DFT results

PBEsol predicts that the Zr-Rh-In compound ZrRh5In4 (space group P4/mmm) has a formation energy per atom of -0.5 eV per atom.
r²SCAN+D3(BJ) predicts that Ga9TeSe5S3 (space group P31m) (closely spaced impurity pair) has a theoretical maximum bandgap in the neighbourhood of the Fermi energy of 1.256 eV and a theoretical HOMO-LUMO energy gap ΔEHL of 1.256 eV.
PET-OMat-S (machine-learned potential) predicts that the Nb-V-Co compound NbVCo2 (space group P4/mmm) has a formation energy per atom of -0.1 eV per atom.
r²SCAN gives the (010) surface of Sr2Pd2Ga (space group C2/c) (11.9 Å film) a workfunction of 3.0 eV.
r²SCAN predicts that the (100) surface of Fe2ZnAl (space group I-4m2) (7.2 Å film) has an average nearest-neighbor distance of 2.566 Å, a separation of the film's two opposite outermost atomic planes of 5.615 Å and a smallest interatomic separation of 2.514 Å.
PBEsol predicts that a (0001) film of Mg4IrCu2 (about 14 Å thick (on the ordered crystal's own axes), with Cd for the outermost Mg) has a DOS near EF (about ±0.2 eV) of 0.543 states/eV per atom.
PBEsol gives a neutral Ga vacancy (site 2 of 3) in MgY4Ga3 (space group P4/mmm) (32-atom cell) a DOS near EF (about ±0.4 eV) of 0.700 states/eV per atom.
r²SCAN+SOC gives the point defect Cd_Sn in Mg-Sc-Sn compound MgSc2Sn (space group P4/mmm) (1-in-8 replacement) a DOS near EF (about ±0.4 eV) of 0.890 states/eV per atom.
r²SCAN gives the neutral point defect H_i in zirconium niobium molybdenum nitride (ZrNbMoN3) (space group P-3m1) (cell size N_atoms = 48) a largest host-atom relaxation distance of 0.040 Å.
r²SCAN gives the (100) surface of Ti2TaAl9 (space group C2/m) (20.5 Å film) a workfunction of 4.3 eV.
r²SCAN gives the point defect Br_F (6-fold site) in cesium sodium fluoride (CsNa2F3) (space group Immm) (1-in-15 replacement) (remark: doubtful) a theoretical maximum bandgap in the neighbourhood of the Fermi energy of 5.781 eV and a theoretical HOMO-LUMO energy gap ΔEHL of 5.781 eV.
LDA predicts that Rh substituting for Zr in monoclinic ZrO2 (space group P21/c) (1 in 8) (remark: doubtful: it includes the strain energy of another functional's geometry) has an energy of substitution of 9.9 eV.